B2GP-PLYP-D3(BJ)//ωB97X-D3(BJ) gives the gas-phase EI fragmentation WOCl4(C2H4) + e⁻ → [WOCl3(C2H4)]⁺ + Cl + 2e⁻ (remark: not checked against measurements) a 0 K thermochemical limit for the reaction of 10.55 eV.
PBE0-D3(BJ)//ωB97X-D3(BJ) predicts that the gas-phase dissociative electron attachment e⁻ + V(OiPr)3 → V(OiPr)2 + OiPr⁻ (remark: not checked against measurements) has a 0 K thermochemical limit for the reaction of 1.75 eV.
r2SCAN-D4//ωB97X-D3(BJ) predicts that the gas-phase ion-pair formation e⁻ + SiH3(CH2SiMe3) → SiH2(CH2SiMe3)⁺ (rearranged) + H⁻ + e⁻ (remark: not checked against measurements) has a 0 K thermochemical limit for the reaction of 9.22 eV.
ωB97M-V//ωB97X-D3(BJ) gives the gas-phase dissociative electron attachment e⁻ + WO2(OH)(OtBu) → WO2(OH)⁻ + OtBu (remark: not checked against measurements) a 0 K thermochemical limit for the reaction of 2.58 eV.
PBE0-D3(BJ)//ωB97X-D3(BJ) predicts that the Br⁻ + InI⁺ ion-pair channel of gas-phase InBrI under electron impact (remark: not checked against measurements) has a 0 K thermochemical limit for the reaction of 7.08 eV.
ωB97M-V//ωB97X-D3(BJ) predicts that the gas-phase dissociative electron attachment e⁻ + CoCp(NH3) → Co(NH3) + Cp⁻ (remark: not checked against measurements; a ground state's spin is unsure) has a 0 K thermochemical limit for the reaction of 1.71 eV.
B2GP-PLYP-D3(BJ)//ωB97X-D3(BJ) gives the gas-phase dissociative ionization e⁻ + Mo(allyl)(CO) → Mo(allyl)⁺ + CO + 2 e⁻ (remark: not checked against measurements; a ground state's spin is unsure; spin-contaminated) a 0 K thermochemical limit for the reaction of 7.86 eV.
r2SCAN-D4//ωB97X-D3(BJ) predicts that dissociative electron ionisation of an isolated AlCl3(C2H4) molecule giving neutral AlCl2(C2H4), Cl⁺ and 2 outgoing electrons (remark: not checked against measurements) has a 0 K thermochemical limit for the reaction of 17.28 eV.
ωB97M-V//ωB97X-D3(BJ) predicts that the gas-phase dissociative ionization e⁻ + FeCp(SiH3)(CO)2 → FeCp(SiH3)(CO) + CO⁺ + 2 e⁻ (remark: not checked against measurements; the double hybrid and the other functionals disagree) has a 0 K thermochemical limit for the reaction of 15.85 eV.
r2SCAN-D4//ωB97X-D3(BJ) predicts that the gas-phase dissociative ionization e⁻ + MoO2Cl(NEt2) → MoO2(NEt2)⁺ + Cl + 2 e⁻ (remark: not checked against measurements) has a 0 K thermochemical limit for the reaction of 12.15 eV.
B2GP-PLYP-D3(BJ)//ωB97X-D3(BJ) predicts that Br⁻ production by DEA to gas-phase TeHBr with TeH as the neutral fragment (remark: not checked against measurements) has a 0 K thermochemical limit for the reaction of -1.25 eV.
PBE0-D3(BJ)//ωB97X-D3(BJ) predicts that the gas-phase DEA channel Mg(NCO)2 + e⁻ → Mg(NCO)⁻ + NCO (remark: not checked against measurements) has a 0 K thermochemical limit for the reaction of 3.02 eV.
ωB97M-V//ωB97X-D3(BJ) gives the reaction HOCl(g) + e⁻ → OH⁻(g) + Cl(g) (remark: not checked against measurements) a 0 K thermochemical limit for the reaction of 0.67 eV.
B2GP-PLYP-D3(BJ)//ωB97X-D3(BJ) gives the gas-phase ion-pair formation e⁻ + TiCl4(OMe2) → TiCl3(OMe2)⁺ + Cl⁻ + e⁻ (remark: not checked against measurements) a 0 K thermochemical limit for the reaction of 6.72 eV.
CCSD(T)//ωB97X-D3(BJ) gives electron-impact cracking of Se(CF3)Cl gas to SeCl⁺ + CF3 + 2e⁻ (remark: not checked against measurements) a 0 K thermochemical limit for the reaction of 11.86 eV.
ωB97M-V//ωB97X-D3(BJ) gives the gas-phase EI fragmentation AlCl3(C2H4) + e⁻ → [AlCl2(C2H4)]⁺ + Cl + 2e⁻ (remark: not checked against measurements) a 0 K thermochemical limit for the reaction of 11.58 eV.
PBE0-D3(BJ)//ωB97X-D3(BJ) gives the gas-phase dissociative ionization e⁻ + W(CO)(NO) → W(NO)⁺ + CO + 2 e⁻ (remark: not checked against measurements; a ground state's spin is unsure) a 0 K thermochemical limit for the reaction of 9.84 eV.
B2GP-PLYP-D3(BJ)//ωB97X-D3(BJ) predicts that the gas-phase EI fragmentation HNO + e⁻ → [NO]⁺ + H + 2e⁻ (remark: not checked against measurements) has a 0 K thermochemical limit for the reaction of 11.17 eV.
PBE0-D3(BJ)//ωB97X-D3(BJ) predicts that the gas-phase dissociative ionization e⁻ + In(allyl)Me → In(allyl)⁺ + CH3 + 2 e⁻ (remark: not checked against measurements) has a 0 K thermochemical limit for the reaction of 7.66 eV.
PBE0-D3(BJ)//ωB97X-D3(BJ) predicts that the gas-phase dissociative ionization e⁻ + Si(nPr)(OMe) → Si(OMe) + nPr⁺ (rearranged) + 2 e⁻ (remark: not checked against measurements) has a 0 K thermochemical limit for the reaction of 10.06 eV.
PBE0-D3(BJ)//ωB97X-D3(BJ) gives the reaction SiHBrI(g) + e⁻ → SiHI⁻(g) + Br(g) (remark: not checked against measurements) a 0 K thermochemical limit for the reaction of 1.24 eV.
PBE0-D3(BJ)//ωB97X-D3(BJ) predicts that the gas-phase dissociative ionization e⁻ + Nb(OEt) → Nb⁺ + OEt + 2 e⁻ (remark: not checked against measurements; an atom's spin-orbit lowering may be too small; a structure keeps a stray imaginary mode) has a 0 K thermochemical limit for the reaction of 10.89 eV.
B2GP-PLYP-D3(BJ)//ωB97X-D3(BJ) predicts that the gas-phase dissociative electron attachment e⁻ + Zn(NMe2)2 → Zn(NMe2)⁻ + NMe2 (remark: not checked against measurements) has a 0 K thermochemical limit for the reaction of 1.63 eV.
B2GP-PLYP-D3(BJ)//ωB97X-D3(BJ) gives the gas-phase dissociative ionization e⁻ + SnMe(OMe)2 → Sn(OMe)2⁺ (rearranged) + CH3 + 2 e⁻ (remark: not checked against measurements) a 0 K thermochemical limit for the reaction of 9.00 eV.